Calculated properties

1. trigonal InGaAlP3 in P3m1, No. 156, on the lattice of InGaAlAs3: PET-MAD-S 1.6 (machine-learned potential) G_H 37.79 GPa, VRH Young's modulus 89.56 GPa, elastic modulus C11 102.2 GPa, elastic modulus C12 22.97 GPa, elastic modulus C13 15.99 GPa, elastic modulus C33 112.0 GPa
2. fcc Fe: PET-OMat-S (machine-learned potential) (remark: not the ground state) G_H 99.36 GPa, VRH Young's modulus 227.0 GPa, elastic modulus C11 165.3 GPa, elastic modulus C12 76.02 GPa, elastic modulus C44 168.4 GPa [lab value: Young's modulus 120 GPa (austenite (fcc), 1185 K, dynamic technique), C11 154 GPa (γ (fcc), single crystal, 1428 K, adiabatic, approximate), C12 122 GPa (fcc, 1428 K), C44 77 GPa (γ (fcc), single crystal, 1428 K, adiabatic, approximate); Fe (Im-3m): shear modulus 82 GPa (polycrystal, electrolytic)]